First-principles data

B19 TiPt (+4.5% uniaxial deformation along [001]) was studied in HSE06 hybrid DFT, where its lowest optical phonon at the zone centre (negative if imaginary) equals 66.06 cm⁻¹.

Within HSE12s+SOC, RbTlS (rubidium thallium sulfide) [#160] is found to have a computed band gap of 2.0 eV.

CuAl$_{2}$Se$_{4}$ (copper aluminum selenide) [#121] was studied in PET-OMAD-S (machine-learned potential), where its elastic constant C44 equals 18.16 GPa and its Poisson's ratio (Hill average) equals 0.339.

Nb$_{2}$CN [#59] was studied in DFT-LDA, where its energy of formation equals -1.0 eV per atom.